DFT results

When TcCdAg23Sb7O32 (C2, no. 5) is calculated with r²SCANh (remark: the magnetic order is undecided), the net magnetization is 0.05 μ_B/atom.
We ran DFT (r2SCAN) on GaFe4B4 (P-4m2, no. 115) and found that its volume is 8.7 Å³ per atom.